Calculated properties

At the r2SCAN with spin–orbit coupling level, monoclinic C3H6BrLiN2 [P2_1/c, no. 14] shows a spin-splitting energy ΔE (VB) of 0.00 meV, a valence-band linear Rashba/Dresselhaus spin-splitting coefficient of 0.00 eV Å, a conduction-band spin splitting Δ_c of 0.00 meV and a conduction band spin splitting parameter α_c of 0.00 eV Å. According to r2SCAN+rVV10, triclinic C44H32 [P-1, no. 2] has an E_f of 0.1 eV atom⁻¹. According to r2SCAN+U, orthorhombic Cu2BaSi2O7 [Pnma, no. 62] has an avg. Bader vol. (Ba) of 24.9 Å^3, an avg. Bader vol. (Cu) of 11.7 Å^3, an avg. Bader vol. (Si) of 2.8 Å^3 and an avg. Bader vol. (O) of 14.7 Å^3. At the r2SCAN+U level, monoclinic Sn2NpGaBr8 [P2/m, no. 10] shows a magnetic moment at the Np site of 3.78 Bohr magnetons. At the r2SCAN+rVV10 level, monoclinic ThBr3Cl [C2/m, no. 12] shows a thorium electric field gradient (V_zz) of -20.1 ×10²¹ V/m², a quadrupole asymmetry parameter for thorium of 0.91, a magnitude of C_Q(Th) of 1510 MHz, a position of the highest-frequency peak in the thorium NQR spectrum of 405 MHz, a chlorine electric field gradient (V_zz) of 2.26 ×10²¹ V/m² and a quadrupole asymmetry parameter for chlorine of 0.12. At the r2SCAN+rVV10 shifted to the HSE06 gap level, triclinic C30H28Co2N6O10 [P-1, no. 2] shows a direct absorption onset at α = 1 μm⁻¹ of 3.68 eV, a theoretical absorption onset energy minus bandgap of 0.02 eV, a direct absorption onset at α = 10 μm⁻¹ of 5.45 eV, an α_dir(589 nm) of 0.00 per μm and a maximum theoretical PV efficiency for a 0.5-micrometer-thick absorber (direct absorption only) of 0.2 %. At the r2SCAN with spin–orbit coupling level, cubic SnMg3Tl4F12 [Im-3m, no. 229] shows a spin-splitting energy ΔE (VB) of 0.00 meV, a valence-band linear Rashba/Dresselhaus spin-splitting coefficient of 0.00 eV Å, a conduction-band spin splitting Δ_c of 0.00 meV and a conduction band spin splitting parameter α_c of 0.00 eV Å. At the r2SCAN level, BaAg8In4 [I4/mmm] shows an interband contribution to ε_2 at 3 eV of 6.7 and an interband contribution to ε_2 at 5 eV of 4.5.